PBE0-D3(BJ) on r2SCAN+rVV10 geometries predicts that the reaction Si-O + NH3 → Si-NH2 + H-O of one molecule with one Si-O bond in amorphous SiO2 (at one 1.63 Å bond picked as typical, with the attacked Si bonded to 4 O, and the leaving O to 2 Si at an angle of 125° to the bond) (remark: barely checked against measurements; a learned potential made the glass; probably about 0.2 eV too low, to judge by coupled cluster on molecules) has a transition state energy E_TS (referenced to the free gas and pristine glass) of 1.80 eV and an E_act with respect to the molecule's most favorable state next to the bond of 2.06 eV. r2SCAN gives interstitial H (charge 0; as H on metal; nearest metals Zn at 1.8 Å, In at 2.1 Å, In at 2.7 Å, Ga at 3.2 Å and In at 3.5 Å) in melt-quenched amorphous InGaZnO4 (quench rate 270 K/ps) (remark: not checked against measurements; a learned potential made the glass; the structure isn't a minimum in HSE06; this form is never the stable one in HSE06) a standard deviation of the full EPR spectrum due to In, Ga and H hyperfine splittings of 30.9 mT, a square root of the second central moment of the full EPR spectrum due to In, Ga and H hyperfine interactions without the nucleus contributing most of 14.6 mT and a spin participation ratio (as a fraction of a cell of about 170 atoms) of 0.049.